{"compound": "otherwise H-passivated Si(001)-(2×1) surface", "system": "gain peak (mostly the Si-H stretch of SiH bonded to Ge and two Si) in the infrared difference spectrum (after less before, reacting groups only, field normal to the surface, 20 cm-1 line width) of the step SiH4(g) → SiH3* + H* (at the two atoms of one dimer (bare Si and bare Ge)), supercell cross-section 2.4 nm²", "method": "r2SCAN+rVV10", "remark": "the product may have lower forms", "band position (harmonic approximation) [cm-1]": 2154}